First-principles data

Task: estimate the r²SCAN+rVV10 result for a 4-atom Co cluster on α-cristobalite SiO2(101) with 4.9 NH2 per nm² (unreacted with the surface) (remark: this method missed its lab check; may include a change of the surface itself; rests on an intact structure that is metastable against reacting with the surface; the surface is metastable, as it has a lower form; the flat form isn't level).
Answer: energy of the heaped or upright form less the flat-lying form -0.52 eV

Task: estimate the r²SCAN+rVV10 result for MoF6 adsorbed on fluorinated bixbyite In2O3(111), with 3.4 bridging F per nm² (coverage 0.56 per nm², intact) (remark: at best metastable, as a reacted form is lower in r2SCAN+rVV10; a bond of the surface opens).
Answer: shortest bond from adsorbate F to surface In 2.12 Å, shortest bond from adsorbate Mo to surface O 1.85 Å and largest change in Mo-F bond length on adsorption 0.224 Å

Q: What does HSE06 give for the H–Cl complex (H_i–Cl_O) in m-ZrO2 (charge -1, spin 1/2, on the O site with 3 Zr at a mean 2.09 Å, about C1 symmetry, nucleus: O with 4 Zr at 2.14 to 2.23 Å, 2.17 Å from the atom with the most spin)?
A: The isotropic ¹⁷O hyperfine coupling a is 0.55 MHz, the axial ¹⁷O hyperfine coupling b (A∥ = a + 2b) is -2.90 MHz, the quadrupole coupling eQVzz/h of ¹⁷O is -0.86 MHz, the field-gradient asymmetry η is 0.61, the net spin on the atom (in its Voronoi cell) is 0.035 electrons and the net p spin on the atom (in its PAW sphere) is 0.003 electrons.

Q: What does HSE06 give for Sc,H-codoped t-ZrO2 (P42/nmc) with 3.12% Sc on the cation sublattice and 1.56% H on the anion sublattice (fully relaxed Zr31ScO63H supercell, one special quasi-random structure) (remark: not checked against measurements)?
A: The computed band gap (counting any defect levels) is 5.40 eV.

Q: What does ωB97M-V//ωB97X-D3(BJ) give for the gas-phase ion-pair formation e⁻ + AsMe2(OtBu) → AsMe2⁻ + OtBu⁺ (rearranged) + e⁻ (remark: not checked against measurements)?
A: The thermochemical threshold energy at 0 K is 8.30 eV.

Task: estimate the DD-PBE0 on HSE06 geometries result for a W dopant on a Hf site in HfZrO4 (hafnium zirconium oxide) [Pc] (polar orthorhombic phase, Hf and Zr in alternate (001) planes, charge -1, spin 3/2, about C1 symmetry, nucleus: O with 1 Zr at 2.11 Å, 1 Hf at 2.12 Å and 1 W at 2.13 Å, 2.13 Å from the atom with the most spin).
Answer: isotropic ¹⁷O hyperfine coupling a 1.49 MHz, axial ¹⁷O hyperfine coupling b (A∥ = a + 2b) 1.46 MHz and net spin on the atom (in its Voronoi cell) 0.088 electrons

Task: estimate the rev-vdW-DF2 result for the surface step MoF5* + SiI3* → MoF4* + SiFI3* on the silicon-terminated (110) face of Mo5Si3 (remark: this method missed its lab check; the top lies below the separated reactants or products).
Answer: activation barrier from the separately adsorbed reactants 0.95 eV

Q: What does HISS give for an oxygen divacancy (V_O–V_O) in baddeleyite-type HfO2 (4-fold Hf-coordinated O site (mean distance 2.20 Å) and 4-fold Hf-coordinated O site (mean distance 2.20 Å), total magnetic moment 0 μB for q = 0 and 1 μB for q = -1, metastable configuration for q = 0) (remark: such barriers missed their lab check, and real ones can be far lower)?
A: The classical capture barrier from the configuration-coordinate curves (electron capture at charge 0) is 0.02 eV and the Marcus capture barrier (electron capture at charge 0) is 0.02 eV.